compound & symmetry & case & theory & calculated band gap [eV] \\
\hline
Ta2Co3Cu3 & Cm & (010) surface, 9.0 Å thin film & hybrid DFT (HSE06) & 0.00 \\
WMo2Ge6 & Fmmm & (001) surface, 14.0 Å thin film & r²SCAN+rVV10 & 0.00 \\